First-principles data

| crystal | space group | case | functional | density of states N(E) averaged over approximately EF ± 0.2 eV [states/eV per atom] |
|---|---|---|---|---|
| ordered Si0.5Ge0.5 | #146 | at 7.5 GPa | PBEsol | 0.182 |
| C15 NbCo2 | Fd-3m | - | r²SCAN-L | 1.595 |
| C3 N1 Nb4 | #123 | - | vdW-DF-cx | 0.402 |
| As1 Ge1 Hf1 | #129 | - | LDA (VWN) | 0.357 |